tetragonal OsMn2Al3 (P4/mmm, #123) / SevenNet-0 (machine-learned potential) / bulk modulus 96 GPa
cubic Ti3PbO (Pm-3m, #221) / DFT-r2SCAN / bulk modulus 118 GPa
tetragonal HfMgTi2Sb2 (I4mm, #107), at the lattice parameters of HfMgTi2Bi2 / DFT-PBEsol / bulk modulus 67 GPa
rhombohedral Mg2Zn3S4Te (R3m, #160) / PET-OMAD-S (machine-learned potential) / bulk modulus 59 GPa
cubic Ba2UCoO6 (Fm-3m, #225) / DFT-PBEsol / bulk modulus 130 GPa
Ag2MgGeS2Se2 (Fmm2) / DFT-PBEsol / bulk modulus 59 GPa
tetragonal MnFeHfGe2 (I-4m2, #119) / DFT (LDA) / bulk modulus 184 GPa
monoclinic Na2Al2SeS3 (C2, #5) / PET-MAD-S 1.6 (machine-learned potential) / bulk modulus 36 GPa
tetragonal Ta4RhAl (I422, #97) / DFT-r2SCAN / bulk modulus 210 GPa
Y4CuAuZn2 (Pmm2) / MACE-MPA-0 (machine-learned potential) / bulk modulus 66 GPa
monoclinic Pb2BiTaO6 (C2/m, #12) / DFT-PBEsol / bulk modulus 129 GPa
rhombohedral Mg4PdHg2 (R-3m, #166), at the lattice parameters of Mg4PdZn2 / DFT-r2SCAN / bulk modulus 92 GPa
tetragonal ordered LiBr0.5I0.5 (P4/mmm, #123) / PBEsol+D3 / bulk modulus 30 GPa
hexagonal Ir2PbGa2 (P6_3/mmc, #194) / DFT-r2SCAN / bulk modulus 131 GPa
rhombohedral BaIn2O4 (R-3m, #166), at the lattice parameters of BaBi2O4 / rev-vdW-DF2 / bulk modulus 33 GPa
rhombohedral SrPdH6 (R-3m, #166) / MACE-MPA-0+D3(BJ) (machine-learned potential) / bulk modulus 46 GPa